AgSCl5 (Imma) by r2SCAN+rVV10 -> m_e* 0.49 m₀
CuBiLa2Se5 (Cmc2_1, No. 36) by r2SCAN+rVV10 -> m_e* 0.48 m₀
Lu2ZnO4 (C2/m) by r2SCAN meta-GGA -> m_e* 0.52 m₀
MnNa5S4 (Pmmn, No. 59) by r2SCAN meta-GGA -> m_e* 3.30 m₀
RhTlK2F6 (Fm-3m, No. 225) by r2SCAN meta-GGA -> m_e* 1.30 m₀
Ruddlesden–Popper Ti2Sr3O7 (I4/mmm, No. 139) by r2SCAN meta-GGA -> m_e* 0.67 m₀
PaYS4 (C2/m, No. 12) by r2SCAN+rVV10 -> m_e* 5.10 m₀
CaN6 (Fddd, No. 70) by r2SCAN meta-GGA -> m_e* 0.90 m₀